We ran HSE06 hybrid DFT on PdZrF6 (space group Fm-3m) and found that its calculated band gap is 4.53 eV.

We ran r2SCAN meta-GGA on half-Heusler NiMnSb and found that its enthalpy of formation is -0.38 eV per atom.

When AuRb₄S (001) (space group No. 129) (slab: large) is calculated with the study of adsorption in HSE06+D4 (starting from r²SCAN+rVV10's structures), the energy of adsorption of CO from the D4-corrected HSE06 hybrid functional is 0.02 eV.

We ran r²SCAN+U on Mo₃₁O₄₈S (space group No. 146) and found that its total magnetic moment per atom is 0.03 Bohr magnetons per atom.